DFT results

Compound & Space group & System & Method & Remark & Result \\
\hline
low-density amorphous structure of InGaZnO$_4$ at 5.53 grams per cubic centimetre & - & Ga atom (bonded to 5 O; to 4 O without the defect; 2.95 Å from the defect) at interstitial H (charge -1; as a hydroxyl; nearest metals Ga at 2.4 Å, In at 2.6 Å, In at 2.7 Å, Ga at 2.7 Å and Ga at 2.9 Å) & HSE06 on r2SCAN geometries & such values missed their lab check; a learned potential made the glass; metals trap two of the electrons, and in HSE06 such forms are almost never as stable as charge +1 & ⁷¹Ga QCC (C_Q) -20.5 MHz \\
Ru & P6$_3$/mmc & freestanding 0.7-nm-thick (10$\bar{1}$0)-oriented thin film, 6 atomic planes, Ru termination top and bottom with bulk-truncated d$_{12}$ = 0.78 Å, ordered N adsorption on the top side, coverage 8.7 atoms/nm² & PBEsol on rescaled r2SCAN geometries & functionals differ widely on its moments & Fermi-level DOS normalized per conductor atom 1.18 states/(eV atom) \\